Simulation summary

Formula; Symmetry; System; experimental value; Theory; Remark; Result
AgCrP2Se6; -; sheet, +2.4% uniaxial strain in its plane, at right angles to a shortest lattice vector; -; LDA; -; ionization energy 5.46 eV
LaNbO4; P-4m2; -; LaNbO4 (monoclinic, C2/c): density = 5.906 g/cm³ (powder, X-ray density, XRD unit cell); PBEsol; -; "density 6.644 g/cm³; mean distance to the nearest neighbour 2.150 Å; lattice constant a 3.605 Å; lattice constant c 5.690 Å; mean distance from the La site to its 4 nearest neighbours 2.277 Å"
PtNi3Ge2Si2; Pm; -; -; PBE; -; formation energy -0.44 eV/atom
InSbSe2Te; R3m; -; -; SevenNet-0+D3(BJ) (machine-learned potential); -; lowest optical phonon at the zone centre (negative if imaginary) 28.02 cm⁻¹
lead(II) sulfide; I4/mmm; -; PbS (Fm-3m): density = 7.5 g/cm³ (300 K); r²SCAN+rVV10; -; "density 7.557 g/cm³; mean distance to the nearest neighbour 2.970 Å; lattice constant a 4.200 Å; lattice constant c 5.961 Å; shortest distance from Pb to another atom 2.970 Å"
SnZrGe2Si2N8; Pm; +3% biaxial (010) strain at constant perpendicular cell length; -; PET-OMAD-S (machine-learned potential); -; "energy relative to the unstrained cell 25.60 meV/atom; mean in-plane stress, positive in tension 10.27 GPa"
BaSrZr2O6; Amm2; (001) biaxial strain, ε = +3.6%; -; HSE06@PBE; -; calculated band gap 4.71 eV
AuIn4; Ccce; -; -; vdW-DF2; -; volume 31.5 Å³/atom
Ga2Al2P3Sb; Pm; -; -; GW (G0W0@PBE); -; calculated smallest direct gap 1.223 eV
Ca3Ag3PSb2; P-6; on the lattice of Ca3Ag3PAs2; -; HSE06; -; calculated smallest direct gap 0.182 eV
Fe2Co2Pd3Ni; P2/m; (001) biaxial strain, ε = +1.6%; -; PBEsol; -; "density of states within about 0.2 eV of the Fermi level 0.953 states/eV per atom; spin polarisation near the Fermi level -69.22 %; largest spin moment on one atom 2.939 μB"
AlAg; R-3m; -; -; EAM (force field); doubtful: it relaxed to a cell whose proportions differ from the given one's by over 8%; "shear modulus (Hill average) 31.62 GPa; Young's modulus (Hill average) 86.52 GPa; energy relative to the P4/mmm structure -22.88 meV/atom; Poisson's ratio (Hill average) 0.368; longitudinal speed of sound in a polycrystal 4.746 km/s; transverse speed of sound in a polycrystal 2.168 km/s"